Calculated properties

According to PBEsol, W substituting for Ti (WTi) (site 3 of 3) in titanium chromium nitride (Ti5CrN6) (C2/m) (1 out of 15) (remark: not the ground state) has a unit-cell parameter a of 5.129 Å, a b-axis length of 8.884 Å, a cell parameter along the c axis of 5.134 Å, an avg. dopant–NN distance (6 neighbors) of 2.127 Å and a per-atom volume change ΔV/V_0 of 0.419 %.

At the r²SCAN level, CaMgLa2 (P4/mmm) shows a unit-cell parameter a of 4.050 Å and a cell parameter along the c axis of 8.761 Å.

According to r²SCAN+D3(BJ), Pb substituting for Sb (PbSb) (site 2 of 2) in MgSb4Te7 (P-3m1) (1 out of 12) has a unit-cell parameter a of 4.277 Å, a cell parameter along the c axis of 23.98 Å, an avg. dopant–NN distance (6 neighbors) of 3.193 Å and a per-atom volume change ΔV/V_0 of -0.170 %.

According to r²SCAN, Li substituting for Mg (LiMg) in intermetallic Mg3Ir2CuIn3 (P-62m) (1 out of 9) has a unit-cell parameter a of 7.629 Å, a cell parameter along the c axis of 3.127 Å, an avg. dopant–NN distance (13 neighbors) of 2.966 Å and a per-atom volume change ΔV/V_0 of -0.846 %.

According to r²SCAN, intermetallic Zr5Ir3 (P6_3/mcm) has a unit-cell parameter a of 8.041 Å and a cell parameter along the c axis of 5.515 Å.

According to r²SCAN, Mg substituting for In (MgIn) (site 2 of 3) in In3PAs2 (P2_1) (1 out of 12) has a unit-cell parameter a of 4.232 Å, a b-axis length of 7.015 Å, a cell parameter along the c axis of 11.27 Å, an avg. dopant–NN distance (4 neighbors) of 2.570 Å and a per-atom volume change ΔV/V_0 of -0.573 %.

According to HSE06, Mg8SiSn3 (Pm-3m) has a unit-cell parameter a of 6.661 Å, a density of 3.251 g/cc, a mean nearest-neighbour (NN) spacing of 2.841 Å and a shortest interatomic distance d_min of 2.819 Å.

According to r²SCAN, La5Rh2Bi (Fmmm) (remark: doubtful: the k-mesh, or the interpolation on it, may be too coarse) has a unit-cell parameter a of 11.52 Å and a b-axis length of 11.67 Å.

According to r²SCAN, intermetallic WPd2 (Immm) has a unit-cell parameter a of 2.753 Å, a b-axis length of 3.938 Å, a cell parameter along the c axis of 8.206 Å, a density of 14.81 g/cc, a mean nearest-neighbour (NN) spacing of 2.723 Å and a shortest interatomic distance d_min of 2.710 Å.

According to r²SCAN, intermetallic V4MoAl (P4/mmm) has a unit-cell parameter a of 3.080 Å and a cell parameter along the c axis of 8.810 Å.

According to HSE06, Ba3Lu4O9 (R32) has a unit-cell parameter a of 6.017 Å, a cell parameter along the c axis of 25.04 Å, a density of 7.968 g/cc, a mean nearest-neighbour (NN) spacing of 2.282 Å and an average distance from Ba to its 3 nearest neighbors of 2.721 Å.

According to PBEsol, C substituting for Al in Al6Ge5 (R-3c) (4.17% C) has a unit-cell parameter a of 11.29 Å, a cell parameter along the c axis of 11.63 Å, an avg. dopant–NN distance (5 neighbors) of 2.159 Å and a per-atom volume change ΔV/V_0 of -2.708 %.

At the r²SCAN level, Si substituting for Ga (SiGa) in Ti2GaC MAX phase (P6_3/mmc) (1 out of 8) shows a unit-cell parameter a of 3.067 Å, a cell parameter along the c axis of 13.28 Å, an avg. dopant–NN distance (12 neighbors) of 2.923 Å and a per-atom volume change ΔV/V_0 of -0.684 %.

According to PBEsol, Hg substituting for Al (HgAl) (site 3 of 6) in intermetallic MnCu3Al6 (P3m1) (1 out of 24) has a unit-cell parameter a of 4.088 Å, a cell parameter along the c axis of 10.09 Å, an avg. dopant–NN distance (11 neighbors) of 2.779 Å and a per-atom volume change ΔV/V_0 of 0.919 %.

At the r²SCAN level, LaPt3B (P4mm) shows a unit-cell parameter a of 4.042 Å and a cell parameter along the c axis of 5.135 Å.

According to r²SCAN, Sc2MoGa5 (I4mm) has a unit-cell parameter a of 6.183 Å and a cell parameter along the c axis of 6.949 Å.